Computed values

Formula & Symmetry & Case & Theory & Remark & Result \\
\hline
clean Cu(111) & - & ordered monolayer of the carboxylic acid C9H18O2 (R-COOH → RCOO* + ½ H2, R = octyl), 4.55 molecules per nm², 1 per cell & rev-vdW-DF2 & this kind of calculation missed its lab check; such tilts were far too large & tilt of the tails from the surface normal 36 degrees \\
bare TiN(100) & - & reaction C2H3O2* → CH3* + CO2 at a full inhibitor layer of acetic acid (bound by AcOH → C2H3O2* + ½ H2; 5.6 per nm²), 1.78 nm² cell & r²SCAN+rVV10 & - & C-C distance at the transition state (a bond that the reaction breaks) 2.21 Å; O-Ti distance at the transition state (a bond that the reaction breaks, shorter of two) 2.19 Å; O-Ti distance at the transition state (a bond that the reaction breaks, longer of two) 4.81 Å; lower bound on the transition state's imaginary frequency 423 cm-1 \\
initially bare amorphous HfO2, after replacing 0.8 O per nm² by S & - & reaction O(surface) + 1/2 S2(g) → S(surface) + 1/2 O2(g), 1.20 nm² cell & r²SCAN+rVV10 & not checked against measurements; one patch of a glass that a learned potential made & mean reaction energy (from zero up to this coverage) 1.23 eV \\
monoclinic (P21/c) ZrO2 & - & clamped to the polar phase's (001) plane at -2% biaxial strain, in its own lowest orientation & r²SCAN+rVV10 & not checked against measurements & shortest edge of the pseudocubic cell 4.960 Å; middle edge of the pseudocubic cell 5.165 Å; longest edge of the pseudocubic cell 5.359 Å \\
NO on Ru(0001) with preadsorbed ethylbenzene (1.3 molecules/nm²) & - & 1.59 nm² cell, PhEt: ethylbenzene & rev-vdW-DF2 & - & shortest bond from adsorbate N to surface Ru 1.99 Å; shortest bond from adsorbate O to surface Ru 2.24 Å; N-O bond length within the adsorbate 1.30 Å \\
reaction SiClOC(CH3)(CHC(CH3)(O))* → SiOC(CH3)(CHC(CH3)(O))* + Cl* on Ni/Si-terminated NiSi(010) (axes b < a < c) & - & - & harmonic transition-state theory on r²SCAN+rVV10//rev-vdW-DF2 & the same calculation in rev-vdW-DF2 missed its lab check on barriers & log10 of the forward rate constant in s⁻¹ (200 °C) 5.3; log10 of the forward rate constant in s⁻¹ (300 °C) 6.7; log10 of the forward rate constant in s⁻¹ (400 °C) 7.7; log10 of the backward rate constant in s⁻¹ (300 °C, per site at unit coverages) 8.3 \\
amorphous In-Ga-Zn oxide (In:Ga:Zn = 5:1:6) & - & O atom (bonded to 2 In and 2 Zn; 2.75 Å from the defect) at interstitial H (charge -1; as H on metal; nearest metals In at 1.9 Å, In at 1.9 Å, In at 2.8 Å, Zn at 3.0 Å and Zn at 3.2 Å) & r²SCAN & not checked against measurements; a learned potential made the glass; usually not the lowest form at this charge; without the cell's charged background, about 0.2 eV higher per unit of positive charge; with the core hole its sign may differ & initial-state O 1s binding-energy shift (relative to its element's mean in the defect-free film) 0.42 eV; initial-state O 1s binding-energy shift (relative to the same atom without the defect) 0.32 eV \\
O vacancy in a stack of monoclinic HfO$_2$(010) sandwiched between Mo(110) electrodes, with an excess of 5.6 O per nm² & - & 9.8 Å from the electrode's outer plane at interface 1, in the monoclinic HfO2, at a site bonded to 3 Hf, 9.4×10¹³ per cm² & LAK & one site in one model; another charge is nearly as low & charge state at the electrode's Fermi level 0.00 e; number of Bader electrons that the electrode gains from the defect 0.00 \\
first transition state in the aqueous cleavage of the Ge-H bond of Ge(GeH3)(OH)2-H (a cluster model of germanium) by OH⁻ & - & 3 further explicit waters, etchant at 1 mol/L, associative path; at this point: Ge-O forms & B3LYP-D4/C-PCM & - & Ge-H distance (bond to the leaving group) 1.536 Å; magnitude of the imaginary frequency 96 cm-1; Ge-O distance (forming bond) 2.754 Å; angle between the forming bond and the bond to the leaving group 78 degrees \\
indium-doped P6₃mc ZnO with 1.39% substitution on the zinc sublattice (5.9×10²⁰ dopant atoms/cm³) & - & periodic array of neutral dopants, at the undoped r2SCAN lattice, no spin-orbit coupling & r²SCAN & not checked against measurements & Fermi level above the conduction band edge 0.855 eV \\
polar orthorhombic (Pca21) Hf0.5Zr0.5O2 with Al on 6.25% of the cation sites, compensating vacancies on 1.56% of the O sites and uncompensated vacancies on 1.56% of the O sites & - & stress-free, one quasi-random Hf15Zr15Al2O62 cell, uniform polarization reversal through the tetragonal structure & r²SCAN+rVV10 & the tetragonal structure is distorted & volume per cation site (at the transition state) 33.26 Å³; theoretical band gap (at the transition state) 1.5 eV \\
zinc blende Al0.83Sc0.17N with Gd on 12.5% of the cation sites & - & stress-free, one quasi-random Al34Sc8Gd6N48 cell & r²SCAN & not checked against measurements & lattice constant a 4.571 Å \\
MoP (molybdenum phosphide) & No. 187 & freestanding 1.68 nm thick membrane with (10$\bar{1}$0) surface orientation, made, 12 atomic layers, unlike faces with the top one P-terminated & PBEsol on rescaled r²SCAN geometries & - & density of states at the Fermi level 0.515 states/(eV atom) \\
free pair of neutral chromium and nickel atoms & - & lowest electronic state found, head-on collision, by centre-of-mass energy & scalar-relativistic LDA & not checked against measurements & distance of closest approach (at 1 eV) 1.507 Å; distance of closest approach (at 3 eV) 1.437 Å; distance of closest approach (at 10 eV) 1.299 Å; distance of closest approach (at 30 eV) 1.125 Å; distance of closest approach (at 100 eV) 0.909 Å; distance of closest approach (at 300 eV) 0.705 Å \\
a-In-Ga-O (cation ratio In:Ga = 2:1) & - & O atom (bonded to 3 In; 2.68 Å from the defect) at an O vacancy holding one H (charge +1; as H on metal; the missing O was bonded to 3 In and 1 Ga; nearest metals In at 2.1 Å, Ga at 2.1 Å, In at 2.4 Å, In at 2.6 Å and In at 3.3 Å) & r²SCAN & not checked against measurements; a learned potential made the glass; without the cell's charged background, about 0.2 eV higher per unit of positive charge; with the core hole its sign may differ & initial-state O 1s binding-energy shift (relative to its element's mean in the defect-free film) 0.18 eV; initial-state O 1s binding-energy shift (relative to the same atom without the defect) 0.06 eV \\
(101)-oriented alpha-cristobalite SiO$_2$ with 4.9 Q3 Si-OH surface sites per nm² & - & band of the bend of OH bonded to Si (mixed with the motion of the slab's own bonds; the higher in wavenumber of 2 such; one mode per cell) at the reacting site before the step O-H* + Si(nPr)Cl3 → O-Si(nPr)Cl2* + HCl, 1.6 nm² cell & r²SCAN+rVV10 & such values missed their lab check in r2SCAN+rVV10 & harmonic wavenumber 981 cm-1 \\
reaction Mo(N(CH3)2)2* → Mo(CH3NCH2)(N(CH3)2)* + H* on Mo/N-terminated β-Mo2N(001) & - & - & harmonic transition-state theory on r²SCAN+rVV10//rev-vdW-DF2 & the same calculation in rev-vdW-DF2 missed its lab check on barriers; the barrier may be too low, as DFT didn't follow the whole path & log10 of the forward rate constant in s⁻¹ (200 °C) 7.1; log10 of the forward rate constant in s⁻¹ (300 °C) 8.2; log10 of the forward rate constant in s⁻¹ (400 °C) 8.9; log10 of the backward rate constant in s⁻¹ (300 °C, per site at unit coverages) 4.4 \\
α-alumina & - & N-H pair (N$_{\mathrm{O}}$–H$_{\mathrm{i}}$), in its lowest form at each charge & HSE06 & the pair may not be bound; not checked against measurements & transition level above valence band (0/-2) 6.88 eV; pressure coefficient of the transition level's height above the valence band (0/-2) 18 meV/GPa; pressure coefficient of the transition level's depth below the conduction band (0/-2) 33 meV/GPa \\
InGaZnO$_4$ in the amorphous state & - & O atom (bonded to 1 In and 2 Ga; 2.88 Å from the defect) at an O vacancy (charge +2; the missing O was bonded to 3 In and 1 Ga; nearest metals Ga at 2.2 Å, In at 2.2 Å, In at 2.3 Å, In at 2.6 Å and Ga at 3.4 Å) & r²SCAN & not checked against measurements; a learned potential made the glass; without the cell's charged background, about 0.2 eV higher per unit of positive charge; with the core hole its sign may differ & initial-state O 1s binding-energy shift (relative to its element's mean in the defect-free film) 0.73 eV; initial-state O 1s binding-energy shift (relative to the same atom without the defect) 0.43 eV \\
GaN (wurtzite), Mg content 16.7% and Ge content 16.7% of cation sites & - & stress-free, one quasi-random Ga32Mg8Ge8N48 cell, single domain & PBEsol & not checked against measurements & piezoelectric constant e33 0.85 C/m²; piezoelectric constant e31 -0.44 C/m²; piezoelectric constant e15 -0.30 C/m²; piezoelectric constant e31,f of a clamped film -0.67 C/m² \\
4H-silicon carbide & - & Ga-C pair (Ga$_{\mathrm{Si}}$–C$_{\mathrm{i}}$), 4H polytype, charge -1, Cs symmetry, local vibrational mode: the highest of 2, mainly a stretch of C-C & PBEsol at r²SCAN's lattice & - & harmonic wavenumber 1539 cm-1 \\
clean W(110) & - & tetraisopropoxohafnium adsorbed on a full inhibitor layer of acetic acid (bound by AcOH → C2H3O2* + ½ H2; 7.4 per nm²), 1.48 nm² cell & optB88-vdW//r²SCAN+rVV10 & not checked against measurements & molecular adsorption energy (negative if bound) -1.16 eV \\
homogeneous gas-phase protolytic reaction between WOCl$_4$ and CH$_3$OH producing WO(CH$_3$O)Cl$_3$ and HCl & - & - & PW6B95-D3(BJ)//ωB97X-D3(BJ) & the same calculation in ωB97M-V missed its lab check on activation energies & activation enthalpy at 298 K (from separated reactants, singlet path) -1.5 kJ/mol \\
the gas-phase dissociative ionization e⁻ + HfH(vinyl)3 → Hf(vinyl)3 + H⁺ + 2 e⁻ & - & - & PBE0-D3(BJ)//ωB97X-D3(BJ) & not checked against measurements & thermochemical threshold energy at 0 K 16.86 eV \\